Computed values

alpha-quartz germania, Hf(Ge)–Hf(Ge) center, charge +1, spin 1/2, about C1 symmetry, nucleus: Ge with 4 O at 1.72 to 1.75 Å, 3.68 Å from the atom with the most spin by PBEsol on HSE06 geometries (remark: a lower, rearranged state exists; the sign means little, as η is near 1) -> C_Q(⁷³Ge) 16.4 MHz